Sc2InGaO6 (P-3m1), -1% uniaxial strain along [0001] by vdW-DF-C09 -> theoretical min. direct gap 2.077 eV